First-principles data

- •C≡Si_3 centre near the polar-face 4H-SiC/SiO2 interface, 0.9 Å into the 4H-SiC from interface 2, the C face, (000-1), of 4H-SiC against SiO2: HISS (remark: one site in one model; one charge is only metastable; the same calculation in HSE06 failed its lab check) Et − Ev (+1/0), 4H-SiC -0.06 eV